Calculated properties

Formula	Space group	Theory	Result
orthorhombic Bi4As2S3	Pnma	r2SCAN+rVV10	calculated direct band gap 0.51 eV
trigonal K3CaY3Te7	P3m1	HSE06	calculated direct band gap 1.57 eV; calculated band gap including spin-orbit coupling 0.85 eV